Computed values

Calculations on C4H20Cl6Ir2O6 in P-1 (-3% uniaxial strain along [100]) with r²SCAN+D3(BJ) yield a calculated smallest direct gap of 2.487 eV.